DFT results

freestanding (111)-oriented Hf0.5Zr0.5O2 thin film 5 cation layers thick, cut from the ferroelectric orthorhombic Pca2_1 phase, polar axis c, Hf and Zr in alternate planes, with 1 × (3 O replaced by 2 N) on each face per 45 Å² cell / r2SCAN+rVV10 (remark: not checked against measurements) / mean bond length of O bound to 4 cations (at the polarization's negative face): 2.16 Å / mean Bader charge of O bound to 4 cations (at the polarization's negative face): -1.35 e
freestanding (111)-oriented HfO2 thin film 5 cation layers thick, cut from the ferroelectric orthorhombic Pca2_1 phase, polar c axis, 2 O replaced with F (2 F per O) on each face of a 45 Å² surface cell / r2SCAN+rVV10 (remark: not checked against measurements; it may have no barrier to the lower form; only metastable) / mean bond length of O bound to 4 cations (at the polarization's positive face): 2.19 Å / mean Bader charge of O bound to 4 cations (at the polarization's positive face): -1.34 e
a free-standing (001) film of 6 cation layers cut from monoclinic (P21/c) ZrO2, with 1 × (O replaced by 2 Cl) on each face per 27 Å² cell / r2SCAN+rVV10 (remark: not checked against measurements) / mean bond length of O bound to 4 cations (at the surface): 2.20 Å / mean Bader charge of O bound to 4 cations (at the surface): -1.34 e